Computed values

Task: estimate the HSE06 at r2SCAN's lattice result for S on O's site next to Sr on Hf's site in monoclinic HfO2 (space group P21/c) (charge +4, at a 3-fold site of O, C1 symmetry).
Answer: mean separation of the defect's sulfur atom from 3 neighbouring oxygen atoms 1.539 Å